a-SiO2 slab with 4.1 surface OH per nm², reaction [C2H5O]* + MoOCl4 → Cl* + [C2H5O]MoOCl3 at a full inhibitor layer of ethanol (bound by EtOH + OH* → C2H5O* + H2O; 3.4 per nm²), in-plane cell area 1.45 nm²
functional: rev-vdW-DF2//r2SCAN+rVV10
remark: not checked against measurements; one patch of a glass that a learned potential made; the slab has a lower form
energy change of reaction from isolated reactants to adsorbed products: -0.37 eV
ΔE_rxn (separated reactants → separated products): 0.03 eV

the reaction CH3* + O* → CH2* + OH* on Ru(0001)
functional: optB88-vdW//rev-vdW-DF2
remark: not checked against measurements
reaction energy with each species adsorbed separately: 0.57 eV

the reaction CH3CH* → CH2CH* + H* on Mo(111)
functional: RPBE//rev-vdW-DF2
remark: not checked against measurements
reaction energy with each species adsorbed separately: -0.29 eV

*CH2CHCHCH + *O → *CH2CHCHC + *OH on Rh(111)
functional: r2SCAN+rVV10//rev-vdW-DF2
remark: not checked against measurements; the slab's lower magnetic state isn't used
reaction energy with each species adsorbed separately: 0.01 eV